Calculated properties

Calculations on a nanosheet of WMoO4 [Cm, monoclinic] (1 layer) with PBE+D3(BJ) yield an electron affinity of 5.4 eV.